First-principles data

| Crystal | Symmetry | Functional | Average volume per atom [Å³ per atom] |
|---|---|---|---|
| CaLaO(BO₃) | P-6m2, No. 187 | r²SCAN | 14.6 |
| AuInS₂ | R-3m, No. 166 | r2SCAN+rVV10 | 23.4 |